Computed values

LuY15O24 (space group C2, #5) by r²SCAN (remark: signs depend on the cell's orientation) => e14 component of the piezoelectric stress tensor -0.01 C m⁻², e16 component of the piezoelectric stress tensor -0.01 C m⁻², e21 component of the piezoelectric stress tensor -0.02 C m⁻², e22 component of the piezoelectric stress tensor -0.01 C m⁻², e23 component of the piezoelectric stress tensor -0.02 C m⁻², e25 component of the piezoelectric stress tensor 0.00 C m⁻²
Bi12SnO20 (space group I23, #197) by r²SCAN (remark: signs depend on the cell's orientation) => e14 component of the piezoelectric stress tensor 0.97 C m⁻²